{"formula": "tetragonal Rh₃Ni₃Ag₂Al₈", "sg": "P4/mmm", "xc": "HSEsol", "D(E) averaged from about 0.4 eV below to about 0.4 eV above E_F [states/eV per atom]": 0.279}
{"formula": "tetragonal Pt₂NiZn", "sg": "I4/mmm", "case": "spin-unpolarized", "xc": "HISS", "remark": "doubtful: it includes the strain energy of another functional's geometry", "total energy relative to the FM-initialised calculation [meV per Ni atom]": 1148}
{"formula": "tetragonal TiMn₂In", "sg": "P4/mmm", "xc": "WC", "remark": "doubtful", "formation energy [eV per atom]": -0.03}
{"formula": "tetragonal TiCoCu", "sg": "P4/nmm", "xc": "mBEEF", "remark": "doubtful: it includes the strain energy of another functional's geometry", "formation energy [eV per atom]": -0.26}
{"formula": "cubic ordered Mg₁.₇₅Cd₀.₂₅Si", "sg": "P-43m", "case": "sheared by +2.25% between the [110] and [001] axes", "xc": "r2SCAN", "calculated bandgap energy [eV]": 0.00}
{"formula": "gamma-PbGe₄O₉", "case": "+2.4% [100] uniaxial strain", "xc": "GW (G0W0@r²SCAN)", "calculated bandgap energy [eV]": 5.39}
{"formula": "cubic Fe₆PtNi", "sg": "Fm-3m", "case": "biaxial ε_∥ = +2.25%, (110) plane", "xc": "PBEsol", "calculated bandgap energy [eV]": 0.00}
{"formula": "trirutile CuTa₂O₆", "xc": "HSE06", "maximum spin magnetic moment on a single atom [μ_B]": 0.784}
{"formula": "tetragonal Mg₂ScTiIr₂Zn₂", "sg": "P-4m2", "xc": "r²SCAN+SOC", "calculated bandgap energy [eV]": 0.00}
{"formula": "face-centered cubic Al", "case": "sheared by +1.12% between the [001] and [110] axes", "xc": "PBEsol+D3(BJ)", "D(E) averaged from about 0.2 eV below to about 0.2 eV above E_F [states/eV per atom]": 0.374, "average v_F [10⁵ m/s]": 14.77, "total energy per atom referenced to zero strain [meV atom⁻¹]": 0.456, "shearing stress [GPa]": 0.614}
{"formula": "monoclinic ordered Rh₃Al₂.₅Ga₁.₅", "sg": "Pm", "xc": "SevenNet-l3i5 (machine-learned potential)", "formation energy [eV per atom]": -0.86}
{"formula": "LiY2RuO6", "sg": "C2/m", "case": "at 20 GPa", "xc": "r2SCAN", "atomic volume [Å^3/atom]": 10.0}